Simulation summary

compound & method & remark & shortest bond from adsorbate Cl to surface Ti [Å] & shortest bond from adsorbate Si to surface Ti [Å] & longest Cl-Si bond length within the adsorbate [Å] & Si-Si bond length within the adsorbate [Å] \\
\hline
SiCl2SiCl3 adsorbed on Si/Ti-terminated Ti5Si3(0001) & rev-vdW-DF2 & the program warned about an electronic state; some starts fell apart, so it may be short-lived & 2.54 & 2.59 & 2.21 & 2.38 \\